Simulation summary

r2SCAN predicts that Pb$_2$Bi$_2$O$_4$Te (space group No. 139) has a net magnetic moment of 0.00 μB per atom.

r2SCAN+U gives KFe$_7$O$_{11}$ (space group No. 166) a net magnetic moment of 0.53 μB per atom.

HSE06 gives RbBaCuC$_4$ (space group No. 160) a net magnetic moment of 0.00 μB per atom.

r2SCAN+D4 gives Ti$_2$SbTe$_2$ (space group No. 164) a net magnetic moment of 0.00 μB per atom.

r2SCAN gives MgZr$_3$ (space group No. 221) a net magnetic moment of 0.00 μB per atom.

r2SCAN predicts that LuScFeNi$_6$ (space group No. 166) has a net magnetic moment of 0.49 μB per atom.

r2SCAN predicts that K$_2$BiAuO$_4$ (space group No. 12) has a net magnetic moment of 0.00 μB per atom.

PBE gives Li$_7$CuO$_5$(O$_2$)$_3$ (space group No. 8) a net magnetic moment of 0.05 μB per atom.